DFT results

Within r2SCAN, on the structure from r2SCAN, Th₂N₂Te [I4/mmm, No. 139] is found to have an electronic permittivity in r2SCAN of 8.49.